Compound, Symmetry, Case, Method, Remark, Result
"Y,Ge-codoped t-ZrO2 (P42/nmc) with 6.25% Y and 3.12% Ge on the cation sublattice and 1.56% of O sites vacant for charge compensation", -, "cell and ions relaxed to zero stress, single Zr29Y2GeO63 SQS cell", DFT-r2SCAN, the same calculation in r2SCAN+rVV10 missed its lab check, mean static permittivity (at fixed strain) 36.9; lowest principal static permittivity (at fixed strain) 21.4; middle principal static permittivity (at fixed strain) 42.8; highest principal static permittivity (at fixed strain) 46.6
Si(NH2)3(NHCH3) + H3PO4 → CH3(NH2) + Si(NH2)3(OP(O)(OH)2) in aqueous solution, -, "un-ionized molecules at 1 M in pure water, without explicit solvation", r2SCAN-D4/SMD//B3LYP-D4, checked against only a few measurements, Gibbs energy of reaction at 25 °C -97.1 kJ/mol
amorphous In-Ga-Zn oxide (In:Ga:Zn = 2:1:3), -, "O atom (bonded to 2 In and 1 Ga; 3.90 Å from the defect) at interstitial H (charge -1; as a hydroxyl; nearest metals Zn at 2.3 Å, Zn at 2.4 Å, Zn at 2.5 Å, In at 2.5 Å and Zn at 2.7 Å)", HSE06 on r2SCAN geometries, "such values missed their lab check; a learned potential made the glass; it may ionize in a larger cell; metals trap two of the electrons, and in HSE06 such forms are almost never as stable as charge +1; includes a lasting rearrangement of the glass", quadrupole coupling C_Q of ¹⁷O 5.32 MHz
aqueous-phase Si–N bond breaking by H3PO4 in silicon nitride modeled by the Si(NH2)2F-NH2 cluster, -, "extra explicit waters: 3, etchant: 1 M, mechanism: associative", PBE0-D3(BJ)/SMD//B3LYP-D4, "this method missed its lab check; in ωB97M-V/SMD it lies below a neighboring minimum, so is no barrier from that side", "Gibbs energy of the fourth transition state relative to the separated reactants (H transfer, 25 °C) -60.3 kJ/mol"
otherwise H-saturated Si(110), -, "reaction SiH2Cl* + H* → SiH2* + HCl(g) (elimination from an adsorbed fragment; the group's Cl leaves with the other site's H) at two bonded surface atoms (Ge-SiH2Cl and Ge-H), surface supercell of 1.25 nm²", HSE06-D3(BJ)//r2SCAN+rVV10 with a ωB97M-V cluster correction, not checked against measurements; no saddle was found; the path's product lies well above the lowest, activation barrier 3.07 eV
Al_W point defect in suspended monolayer 2H-WS2, -, -, DFT-HSE06, "such sites, shapes and spins missed their lab check", "net spin moment (charge -2) 1 μB; distance from the Al atom to its nearest neighbour, S (charge -2) 2.35 Å; Bader charge of the Al atom (charge -2) 2.39 e"
the gas-phase reaction Ru(CO)4(CNMe) → Ru(CO)3(CNMe) + CO, -, CNMe: methyl isocyanide, CCSD(T)//PBE0-D3(BJ), -, bond dissociation enthalpy at 298 K 123.4 kJ/mol
Ir, Fm-3m, "under a constant hydrostatic tension of 2 GPa, in tension along [100], other stresses relaxed, stress and strain counted from the hydrostatic state", DFT-r2SCAN, past the first instability in r2SCAN, stiffness of the softest long-wavelength acoustic wave (at 12.5% tensile strain) 90.8 GPa; stiffness of the softest long-wavelength acoustic wave (at 15% tensile strain) 60.0 GPa; stiffness of the softest long-wavelength acoustic wave (at 17.5% tensile strain) 27.2 GPa
the gas-phase reaction InMe2(dmp) → InMe(dmp) + Me, -, dmp: 3-dimethylaminopropyl, a collision-limit estimate on ωB97M(2)//PBE0-D3(BJ), not checked against measurements, log10 of an upper bound on the high-pressure rate constant in s⁻¹ (200 °C) -12.7; log10 of an upper bound on the high-pressure rate constant in s⁻¹ (300 °C) -7.3; log10 of an upper bound on the high-pressure rate constant in s⁻¹ (400 °C) -3.5
amorphous phase of InGaZnO4 (3 K/ps quench), -, "O atom (neighbours Ga at 1.85 Å (which has 3 O), Ga at 1.90 Å (5 O), Zn at 1.98 Å (5 O); 3.13 Å from the defect) at an O vacancy (charge +1; the missing O was bonded to 1 In, 1 Ga and 2 Zn; nearest metals Ga at 1.8 Å, Zn at 2.1 Å, Zn at 2.5 Å, In at 2.6 Å and Ga at 3.5 Å)", LAK on r2SCAN geometries, not checked against measurements; a learned potential made the glass; it may ionize in a larger cell; this form is never the stable one in HSE06, isotropic ¹⁷O hyperfine coupling -56.1 MHz; principal ¹⁷O hyperfine value (smallest in size) -46.2 MHz; principal ¹⁷O hyperfine value (middle in size) -46.4 MHz; principal ¹⁷O hyperfine value (largest in size) -75.9 MHz
"atomic H adsorbed on fluorinated bixbyite In2O3(111), with 3.4 bridging F per nm²", -, 0.56 adsorbates per nm², r2SCAN+rVV10, "not checked against measurements; a self-trapped state could be lower; the gap nearly closes, so it's sensitive to the cell and method", adsorption energy (negative if bound) -3.00 eV; adsorption energy (against half a free H2 molecule) -0.66 eV
"gallium zinc oxide (amorphous, 2 Ga per 1 Zn)", -, "Ga atom (bonded to 5 O at 1.87 to 2.04 Å), non-defective cell, melt-quench realization 2", LAK on r2SCAN geometries, such values missed their lab check; a learned potential made the glass, quadrupole coupling C_Q of ⁷¹Ga 9.5 MHz
clean (110) facet of W, -, "HfCl4 adsorbed on a full inhibitor layer of trimethoxy(propyl)silane (bound by Si(nPr)(OMe)3 → SiC5H13O2* + CH2O* + ½ H2; 2.0 per nm²), supercell area of 1.48 nm²", r2SCAN+rVV10, not checked against measurements, molecular adsorption energy (negative if bound) -1.98 eV
amorphous SiO2 with 4.1 OH per nm², -, "reaction O-H* + MoO2Cl2 → O-MoO2Cl* + HCl at a full inhibitor layer of pivalic acid (bound by tBuCOOH + OH* → C5H9O2* + H2O; 2.8 per nm²), 1.45 nm² cell", ωB97M-V//r2SCAN+rVV10, not checked against measurements; one patch of a glass that a learned potential made; the slab has a lower form, transition-state energy (relative to the separated reactants) 0.02 eV; activation barrier (from the adsorbed state) 0.72 eV; reaction energy (from the separated reactants to the adsorbed products) -0.26 eV; reaction energy (from the separated reactants to the separated products) -0.31 eV
cyclo[C(C(CH2)(CH3))CHCHC(CH3)CHCH] adsorbed on Ru(10-15), -, -, optB88-vdW//rev-vdW-DF2, the same calculation in rev-vdW-DF2 missed its lab check, adsorption energy (negative if bound) -3.84 eV; formation energy (against CH4(g) and H2(g)) 6.01 eV
amorphous oxide with a metal composition of In:Ga:Zn = 1:1:2, -, "In atom (with a share of the trapped electrons; neighbours O at 2.10, 2.10, 2.12 and 2.13 Å; nearest metal In at 2.93 Å; 2.44 Å from the defect) at an O vacancy (charge 0; the missing O was bonded to 2 In and 1 Ga; nearest metals In at 2.0 Å, In at 2.4 Å, Ga at 2.6 Å, Zn at 3.1 Å and In at 3.8 Å)", HSE06 on r2SCAN geometries, "such values missed their lab check, which had only other elements; a learned potential made the glass", quadrupole coupling C_Q of ¹¹⁵In 95 MHz; field-gradient asymmetry η 0.35
N_O in amorphous In-Ga oxide (In:Ga = 2:1), -, "at an O site with original bond lengths of 1.92 and 1.94 Å (Ga–O) and 2.06 Å (In–O), EF at the CBM, relative to ½N2 and ½O2", DFT-r2SCAN, "a learned potential made the glass; not checked against measurements, and a related check on crystals missed; one site in one model", formation energy (charge +1) 3.96 eV
gas-phase dissociative ionization e⁻ + PhCHO → Ph⁺ + HCO + 2 e⁻, -, parent molecule: benzaldehyde, PBE0-D3(BJ)//ωB97X-D3(BJ), -, thermochemical threshold energy at 0 K 12.43 eV
the reaction HCOOH* → CHOH* + O* on Co(0001), -, -, harmonic transition-state theory on r2SCAN+rVV10//rev-vdW-DF2, "the same calculation in rev-vdW-DF2 missed its lab check on barriers; the barrier may be far too high, as the path may not begin at the reactant's lowest pose", "log10 of the forward rate constant in s⁻¹ (200 °C) 4.2; log10 of the forward rate constant in s⁻¹ (300 °C) 5.5; log10 of the forward rate constant in s⁻¹ (400 °C) 6.4; log10 of the backward rate constant in s⁻¹ (300 °C, per site at unit coverages) 5.2; log10 of the reaction probability per collision from the gas (300 °C) -4.2"
amorphous In-Ga-Zn oxide (In:Ga:Zn = 2:3:1), -, "Zn atom (bonded to 4 O at 1.92 to 2.06 Å), defect-free, quenched sample 1", r2SCAN with semicore states, such values missed their lab check; a learned potential made the glass, quadrupole coupling C_Q of ⁶⁷Zn -18.9 MHz
reaction Rh(acac)(CO)2* + H* → Rh(CO)2* + Hacac* on Rh(211), -, "Hacac: acetylacetone (enol), acac: acetylacetonate", harmonic transition-state theory on r2SCAN+rVV10//rev-vdW-DF2, the same calculation in rev-vdW-DF2 missed its lab check on barriers; the slab's lower magnetic state isn't used, "log10 of the forward rate constant in s⁻¹ (200 °C, per site at unit coverages) 3.1; log10 of the forward rate constant in s⁻¹ (300 °C, per site at unit coverages) 4.9; log10 of the forward rate constant in s⁻¹ (400 °C, per site at unit coverages) 6.1; log10 of the backward rate constant in s⁻¹ (300 °C, per site at unit coverages) 6.6"
the gas-phase dissociative electron attachment e⁻ + BCl2(NMe2) → BCl(NMe2) + Cl⁻, -, -, r2SCAN-D4//ωB97X-D3(BJ), not checked against measurements, thermochemical threshold energy at 0 K 1.42 eV
gas-phase reaction Se(NEtMe)2 → SeH(NEtMe) + MeN=CHMe, -, -, transition-state theory on ωB97M(2)//PBE0-D3(BJ), not checked against measurements, log10 of the high-pressure rate constant in s⁻¹ (200 °C) -8.2; log10 of the high-pressure rate constant in s⁻¹ (300 °C) -4.4; log10 of the high-pressure rate constant in s⁻¹ (400 °C) -1.7
gaseous SiH2F2, -, name: difluorosilane, B2GP-PLYP-D3(BJ)//ωB97X-D3(BJ), not checked against measurements; the ion is at best metastable, anion vertical detachment energy 1.50 eV
antipolar Pbca Hf0.5Zr0.5O2 co-doped with 12.5% V on the cation sublattice and 6.25% N on the anion sublattice, -, "cell and ions relaxed to zero stress, single Hf14Zr14V4O60N4 SQS cell", DFT (LDA), not checked against measurements, shortest edge of the pseudocubic cell 4.923 Å; middle edge of the pseudocubic cell 4.990 Å; longest edge of the pseudocubic cell 5.154 Å
butanal adsorbed on amorphous HfO2 with 6.7 OH per nm², -, "coverage 0.84 × 10¹⁴ cm⁻², molecular state", ωB97M-V//r2SCAN+rVV10, "not checked against measurements; one small patch, and a learned potential made the glass; a bond of the surface opens", adsorption energy (negative if bound) -1.19 eV
"1H-MoS2 monolayer, free-standing, with one top-side S point vacancy and one Cr atom", -, -, RPBE on r2SCAN+rVV10 geometries, the same calculation in r2SCAN+rVV10 missed its lab check, "binding energy (at its deepest site, against the free atom, positive if bound) 2.32 eV; energy relative to the free atom (at the transition state for passing through) 1.10 eV; energy relative to an adatom on the pristine sheet (at its deepest site) -1.49 eV; energy relative to an adatom on the pristine sheet (at the transition state for passing through) 1.93 eV"
"indium zinc oxide (amorphous, 1 In per 3 Zn)", -, "O atom (bonded to 2 In and 2 Zn; 3.24 Å from the defect) at an O vacancy (charge 0; the missing O was bonded to 2 In and 2 Zn; nearest metals In at 1.4 Å, Zn at 2.1 Å, In at 2.7 Å, Zn at 3.2 Å and Zn at 3.3 Å)", LAK on r2SCAN geometries, such values missed their lab check; a learned potential made the glass; includes a lasting rearrangement of the glass, quadrupole coupling C_Q of ¹⁷O -2.67 MHz
gas-phase reaction Pd(dmap)2 + H2O → Pd(OH)(dmap) + Hdmap, -, dmap: 1-dimethylamino-2-propoxo, CCSD(T)//PBE0-D3(BJ), not checked against measurements, reaction enthalpy at 298 K 192.4 kJ/mol
Na adatom on a free-standing 1T-ZrS2 monolayer containing a single top-layer S vacancy, -, -, RPBE on r2SCAN+rVV10 geometries, the same calculation in r2SCAN+rVV10 missed its lab check; a site away from the opening is lower, "binding energy (at its deepest site, against the free atom, positive if bound) 2.06 eV; energy relative to an adatom on the pristine sheet (at its deepest site) 0.19 eV"
lone Ti atom on a substrate-free pristine 1H-MoTe2 single layer, -, -, RPBE on r2SCAN+rVV10 geometries, not checked against measurements; a trap on the path costs more to leave; assumes that the spin changes freely, barrier to pass through the sheet from where it lands 0.56 eV
amorphous oxide with a metal composition of In:Ga:Zn = 1:2:1, -, "O atom (bonded to 1 In, 1 Ga and 1 Zn; 3.88 Å from the defect) at interstitial H (charge +1; as a hydroxyl; nearest metals Ga at 2.4 Å, In at 2.6 Å, In at 2.7 Å, In at 2.9 Å and In at 3.0 Å)", HSE06 on r2SCAN geometries, such values missed their lab check; a learned potential made the glass, quadrupole coupling C_Q of ¹⁷O 5.28 MHz